{"formula": "ScAu4", "sg": "I4/m", "case": "+2.4% uniaxial strain along [110]", "xc": "PBEsol", "remark": "without LO-TO splitting", "highest phonon wavenumber at q = 0 (without LO–TO splitting) [cm^-1]": 224}
{"formula": "AsSBr", "sg": "P-1", "case": "at 2 GPa", "xc": "rVV10", "remark": "without LO-TO splitting", "highest phonon wavenumber at q = 0 (without LO–TO splitting) [cm^-1]": 314}
{"formula": "montroydite (HgO)", "sg": "Pnma", "case": "+2% biaxial strain in the (001) plane", "xc": "HSE06+D3", "remark": "without LO-TO splitting", "highest phonon wavenumber at q = 0 (without LO–TO splitting) [cm^-1]": 628}
{"formula": "Ru2Ti", "sg": "Fd-3m, #227", "case": "keeping the TiCo2 lattice", "xc": "HSE06", "remark": "without LO-TO splitting", "highest phonon wavenumber at q = 0 (without LO–TO splitting) [cm^-1]": 522}